First-principles data

PET-MAD-S 1.6 (machine-learned potential) run on BaCdBiF (P4/nmm, No. 129) finished: arithmetic mean of the Voigt and Reuss shear moduli = 17.05 GPa, aggregate Young's modulus Y (VRH) = 44.10 GPa, elastic stiffness c11 = 78.11 GPa, elastic stiffness c12 = 13.75 GPa, elastic stiffness c13 = 28.57 GPa, elastic stiffness c33 = 36.21 GPa
PBEsol run on InAsS2 (C2/m, No. 12) finished: cell volume per atom = 25 A^3/atom
PBEsol run on Sc2TaNbN4O2 (Pm, No. 6) (remark: without LO-TO splitting) finished: highest optical phonon frequency at Γ = 855 1/cm
SevenNet-0 (machine-learned potential) run on TlCrF6 (R-3, No. 148), ε_biax = -0.75% in the (0001) plane finished: cell volume per atom = 16 A^3/atom